{"compound": "Ni(CH3N(CH3)CH2CHN(CH3)CH3) adsorbed on Ni/Si-terminated NiSi(010) (axes b < a < c)", "method": "optB88-vdW//rev-vdW-DF2", "remark": "the same calculation in rev-vdW-DF2 missed its lab check", "formation energy (against Ni(s), CH4(g), NH3(g) and H2(g)) [eV]": 3.39}
{"compound": "O_i near the a-Al2O3/a-In3GaZn2O8 interface", "system": "2.3 Å into the amorphous Al2O3 from interface 1, bonded to 2 O at charge +2, bonded to 1 Al + 1 In + 1 Zn at charge -2, Fermi level at the VBM of amorphous In3GaZn2O8, against O2 molecules", "method": "HSE", "remark": "one site in one model; its depth differs with its charge; not checked against measurements", "formation energy (charge +1) [eV]": 0.43, "formation energy (charge -1) [eV]": 3.43, "formation energy (charge -2) [eV]": 5.28}
{"compound": "CCOH adsorbed on Al/Cu-terminated η2-CuAl(001) (axes b < c < a)", "method": "r2SCAN+rVV10//rev-vdW-DF2", "remark": "the same calculation in rev-vdW-DF2 missed its lab check", "formation energy (against CH4(g), H2O(g) and H2(g)) [eV]": 3.92}
{"compound": "O interstitial in amorphous In-Ga-O (In:Ga = 3:1)", "system": "at a site where it sits at charge 0 as a peroxide ion, one O bonded to In at 2.11 and 2.13 Å, the other O to In at 2.12 Å and Ga at 2.14 Å, EF at the CBM, referenced to ½O2", "method": "DD-PBE0", "remark": "a learned potential made the glass; not checked against measurements, and a related check on crystals missed; a single hole may be bound too weakly; one site in one model; includes a lasting rearrangement of the glass", "formation energy (charge -1) [eV]": 0.17}
{"compound": "cyclo-[C(CH2CH3)CH2CH2CH2CH2] on Al-terminated NiAl(100)", "method": "r2SCAN+rVV10//rev-vdW-DF2", "remark": "the same calculation in rev-vdW-DF2 missed its lab check", "formation energy (against CH4(g) and H2(g)) [eV]": 4.88}
{"compound": "rhodium aluminide", "space_group": "Pm-3m", "system": "point defect V_Rh^×, element-rich limits at μi = μi(pure element) or where a vacancy formation energy reaches zero, other compounds neglected", "method": "optB86b-vdW on r2SCAN geometries", "remark": "not checked against measurements", "formation energy (Rh-rich) [eV]": 1.73, "formation energy (Al-rich) [eV]": 0.00}
{"compound": "SiHCl2 on the Si-terminated CoSi2(111) surface bearing 0.7 1,4-diisopropyl-1,4-diazabutadiene ligands per nm²", "system": "1.49 nm² cell, iPr-dad: 1,4-diisopropyl-1,4-diazabutadiene", "method": "rev-vdW-DF2", "remark": "this method missed its lab check on clean surfaces", "formation energy (against HCl(g), SiH4(g) and H2(g)) [eV]": -2.87}
{"compound": "BH2 adsorbed on Ir(211) precovered with 12.8 F per nm²", "system": "1.09 nm² cell", "method": "r2SCAN+rVV10//rev-vdW-DF2", "remark": "the same calculation in rev-vdW-DF2 missed its lab check on clean surfaces; a bond is so stretched that an adsorbate may be little more than its pieces; the layer rearranges into a higher form than its reference, and a lower one may exist", "formation energy (against BH3(g) and H2(g)) [eV]": -2.37}
{"compound": "HfO2/GaAs(110) with As_Ga near the interface", "system": "1.1 Å into the GaAs from interface 2, the lower (110) face of GaAs against HfO2, at a site bonded to 3 As + 1 O, Fermi level at the VBM of GaAs, against grey As and α-Ga", "method": "r²SCAN", "remark": "one site in one model; includes a wider rearrangement of the stack; the defect moves or rebonds away from this site; not converged with the cell's size; not checked against measurements", "formation energy (charge -2) [eV]": 3.34, "formation energy (charge -3) [eV]": 4.52, "formation energy (charge -4) [eV]": 5.73}
{"compound": "adsorbed NH2 on Mo(321) with preadsorbed NH at 12.6 per nm²", "system": "surface cell area 1.11 nm²", "method": "RPBE//rev-vdW-DF2", "remark": "the same calculation in rev-vdW-DF2 missed its lab check on clean surfaces", "formation energy (against NH3(g) and H2(g)) [eV]": -1.04, "change in adsorption energy from the clean surface (positive if weaker) [eV]": 0.27}
{"compound": "CH adsorbed on Si-terminated MnP-type RhSi(011) (axes b < a < c) precovered with 12.6 Si per nm²", "system": "1.58 nm² cell", "method": "RPBE//rev-vdW-DF2", "remark": "the same calculation in rev-vdW-DF2 missed its lab check on clean surfaces; the search may have missed a lower arrangement of the layer", "formation energy (against CH4(g) and H2(g)) [eV]": 0.56, "change in adsorption energy from the clean surface (positive if weaker) [eV]": -1.73}
{"compound": "missing O atom near the interface of a SiO2 film on Si(111)", "system": "d = 2.2 Å into a-SiO2 from interface 2, 2 Si nearest neighbors, EF − EV(Si) = 0, O2-molecule chemical potential", "method": "r²SCAN", "remark": "one site in one model; its rebonding leaves an atom further out short of a bond; not checked against measurements", "formation energy (charge +2) [eV]": 6.43}
{"compound": "interstitial Cl in amorphous In-Zn oxide (In:Zn = 1:5)", "system": "at a site where it rests at charge -1 as a chloride ion, with Cl bonded to Zn at 2.44 Å, Zn at 2.57 Å, Zn at 2.76 Å, In at 2.76 Å, Fermi level at the conduction band minimum, against ½Cl2", "method": "HSE06 (relaxed in HSE06)", "remark": "a learned potential made the glass; not checked against measurements; one site in one model", "formation energy (charge -1) [eV]": -0.21}
{"compound": "CH2NCH surface species on a Ni2Al3(10-11) slab with aluminum termination", "method": "rev-vdW-DF2", "remark": "this method missed its lab check", "formation energy (against CH4(g), NH3(g) and H2(g)) [eV]": 1.78}
{"compound": "H_i near the a-La2O3/a-HfO2 interface", "system": "host a-La2O3, depth from interface 1: 0.1 Å, bonded neighbors: 1 O at q = +1, 1 Hf and 2 La at q = -1, Fermi level: VBM of a-La2O3, reservoir: H2 molecules", "method": "HSE", "remark": "one site in one model; the H stays a proton, with its electrons on the stack's own atoms; not checked against measurements", "formation energy (charge 0) [eV]": 1.23}
{"compound": "an Al vacancy near the interface of SiO2 on the polar faces of Al0.25Ga0.75N", "system": "0.6 Å into the Al0.25Ga0.75N from interface 1, the metal face, (0001), of Al0.25Ga0.75N against SiO2, at a site bonded to 3 N + 1 O, Fermi level at the VBM of Al0.25Ga0.75N, against fcc Al", "method": "r²SCAN", "remark": "one site in one model; not checked against measurements", "formation energy (charge -1) [eV]": 8.42, "formation energy (charge -2) [eV]": 9.94, "formation energy (charge -3) [eV]": 12.24}
{"compound": "interstitial O in loosely packed, low-density amorphous InGaZnO4 (5.53 g/cm³)", "system": "at a site where it rests at charge 0 as a peroxide ion, with O bonded to Zn at 1.89 Å, In at 2.10 Å, and O bonded to Ga at 1.88 Å, Zn at 2.13 Å, Fermi level at the conduction band minimum, against ½O2", "method": "HSE", "remark": "a learned potential made the glass; not checked against measurements, and a related check on crystals missed; a single hole may be bound too weakly; one site in one model", "formation energy (charge -1) [eV]": 0.21}
{"compound": "SiICH3 bound to the Si-terminated (210) face of HfSi (unit cell with b < c < a)", "method": "rev-vdW-DF2", "remark": "this method missed its lab check", "formation energy (against CH4(g), SiH4(g), HI(g) and H2(g)) [eV]": -1.77}
{"compound": "a Si vacancy near the interface of SiO2 on the polar faces of 4H-SiC (model 3)", "system": "0.6 Å into the 4H-SiC from interface 1, the Si face, (0001), of 4H-SiC against SiO2, at a site bonded to 3 C + 1 O, Fermi level at the VBM of 4H-SiC, against Si", "method": "HSE", "remark": "one site in one model; the defect moves or rebonds away from this site; includes a wider rearrangement of the stack; its rebonding leaves an atom further out short of a bond; not checked against measurements", "formation energy (charge +2) [eV]": 3.96}
{"compound": "Sn substituting for Ga near the a-Al2O3/a-InGa3Zn2O8 interface", "system": "2.2 Å into the amorphous InGa3Zn2O8 from interface 1, at a site bonded to 4 O, Fermi level at the VBM of amorphous InGa3Zn2O8, against grey Sn and α-Ga", "method": "HSE", "remark": "one site in one model; a hybrid's energy for a metal is a doubtful reference; not checked against measurements", "formation energy (charge +1) [eV]": -1.46}
{"compound": "O interstitial close to the Si(001)/HfSiO4 interface", "system": "0.5 Å into the Si from interface 2, the lower (001) face of Si against HfSiO4, bonded to 3 Si at charge +2, bonded to 2 Si at charge -2, Fermi level at the VBM of Si, against O2 molecules", "method": "HISS", "remark": "one site in one model; not converged with the cell's size; its depth differs with its charge; not checked against measurements", "formation energy (charge +2) [eV]": -2.01, "formation energy (charge +1) [eV]": -1.71}
{"compound": "Ga substituting for Si near the a-SiO2/a-InGaZnO4 interface", "system": "0.1 Å into the amorphous SiO2 from interface 1, at a site bonded to 4 O, Fermi level at the VBM of amorphous InGaZnO4, against α-Ga and Si", "method": "HISS", "remark": "one site in one model; not converged with the cell's size; a hybrid's energy for a metal is a doubtful reference; not checked against measurements", "formation energy (charge +1) [eV]": 4.87}
{"compound": "CH3CH2CHC adsorbate on Rh(100)", "method": "r2SCAN+rVV10//rev-vdW-DF2", "remark": "the same calculation in rev-vdW-DF2 missed its lab check", "formation energy (against CH4(g) and H2(g)) [eV]": 2.54}
{"compound": "interstitial O2 in amorphous In-Zn-O (In:Zn = 1:1)", "system": "at a site beside a void where it rests at charge 0 as a triplet O2 molecule, with O bonded to no metal, and O bonded to In at 2.41 Å, In at 2.62 Å, Fermi level at the conduction band minimum, against O2 gas", "method": "HSE06 (relaxed in HSE06)", "remark": "a learned potential made the glass; not checked against measurements, and a related check on crystals missed; without dispersion; one site in one model", "formation energy (charge 0) [eV]": 1.36, "formation energy (charge -2) [eV]": 0.48}